{"compound": "(100) ordered Sb2Se0.5Te2.5 surface", "space_group": "Imm2", "system": "6.5 Å thick film", "method": "SCAN+rVV10", "electronic density of states near the Fermi level (within about 0.2 eV) [states/eV per atom]": 0.397}
{"compound": "HfGe3Si2N8", "space_group": "R3m", "system": "neutral Ge vacancy, 28-atom cell, from the pure elements", "method": "PET-OMat-S (machine-learned potential)", "defect formation energy [eV]": 3.50}
{"compound": "Cs2K2O4Os", "space_group": "C2/m", "system": "In incorporated on the Os sublattice (In_Os), 1 out of 4", "method": "DFT-r2SCAN", "remark": "doubtful", "energy of substitution [eV]": 0.70}
{"compound": "B3Ru2", "space_group": "P6_3/mmc", "system": "Hf incorporated on the Ru sublattice (Hf_Ru), 1 out of 16", "method": "SG4", "electronic density of states near the Fermi level (within about 0.4 eV) [states/eV per atom]": 0.242}